Computed values

HSE06 at r²SCAN's lattice run on monoclinic hafnium(IV) oxide (P2_1/c), Ca_{Hf}-N_{O} complex, charge state 0, 3-fold coordinated O site, C1 symmetry finished: d(N–O) at the defect = 1.361 Å